r²SCAN on HSE06 geometries predicts that Se on P's site next to a vacancy of P in zinc-blende InP (F-43m) (charge +1, spin 1/2, about C1 symmetry, nucleus: In with 3 P at 2.56 to 2.62 Å and 1 In at 3.29 Å, 4.1 Å from the atom with the most spin) (remark: this charge is never the stable one) has a Voronoi spin population of the atom of 0.185 electrons.
DD-PBE0 on HSE06 geometries gives Tc on Al's site in alpha-Al2O3 (R-3c) (charge +3, spin 1/2, about C1 symmetry) a total spin population on the Al atoms of 0.02 electrons, a total spin population on the O atoms of 0.20 electrons and a total spin population on the Tc atoms of 0.78 electrons.
transition-state theory on ωB97M(2)//PBE0-D3(BJ) predicts that the gas-phase reaction TaF4(NMe2) → TaHF4 + MeN=CH2 (remark: not checked against measurements; the saddle lies below the separated products) has a log10(k∞/s⁻¹) at 400 °C of -1.4.
HSE06 predicts that hafnium on the zinc site near the interface of a-HfO₂ on a-InGaZn₄O₇ (d = 4.1 Å from interface 1 into a-InGaZn₄O₇, local coordination 4 × O) (remark: one site in one model; shallow levels aren't counted) has an only stable charge state within the gap of amorphous InGaZn₄O₇ of 2 e.
RPBE predicts that cubic gold (Au) (Fm-3m, #225) (sheared along [1-10] on (111), cell otherwise free to relax) (remark: not checked against measurements; so low a stress is rough, and there may be a later peak) has an engineering shear strain γm corresponding to the stress maximum of 8.8 %.
PBEsol on HSE06 geometries predicts that the Cu_Ge defect in diamond-cubic germanium (Fd-3m, #227) (at the measured lattice, charge -1, spin 1, about C3v symmetry, nucleus: Ge with 4 Ge at 2.45 to 2.46 Å, 8.0 Å from the atom with the most spin, mean of 6 alike) (remark: the ground state is unsure; probably depends on the cell's size; sensitive to the k-mesh; the isotropic part lacks core polarization) has a ⁷³Ge Fermi contact hyperfine interaction of -0.66 MHz and a ⁷³Ge dipolar hyperfine constant T (A∥ = a_iso + 2T) of -0.52 MHz.
rev-vdW-DF2 predicts that N₂H₄ on Mo(110) with 12.5 preadsorbed CO per nm² (supercell area of 1.12 nm²) (remark: this method missed its lab check on clean surfaces) has a ΔE_ads (negative for stable adsorption) of -1.65 eV and a change in E_ads with respect to the pristine surface (positive = less strongly bound) of 0.08 eV.
HSE06 on r²SCAN geometries predicts that an O atom (bonded to 2 In and 1 Zn at 1.90 to 2.23 Å) in amorphous multicomponent oxide with In, Ga and Zn cations in a mole ratio of 2:3:1 (quenched structure 5, no defects) (remark: such values missed their lab check; a learned potential made the glass; the sign means little, as η is near 1) has a ¹⁷O quadrupole coupling C_Q (eQV_zz/h) of 0.96 MHz.